Calculated properties

low-density amorphous InGaZnO$_4$ (5.53 g/cm³), In atom (with a share of the trapped electrons; neighbours O at 2.14, 2.21, 2.22 and 2.56 Å; nearest metal Ga at 2.65 Å; 1.84 Å from the defect) at an O vacancy (charge 0; the missing O was bonded to 2 In and 1 Ga; nearest metals Ga at 1.8 Å, In at 1.8 Å, In at 2.7 Å, Ga at 2.9 Å and Zn at 3.3 Å) by DFT (r2SCAN) (remark: a learned potential made the glass) → excess s-electron population in the atomic sphere over that of the same atom in the absence of the defect 0.13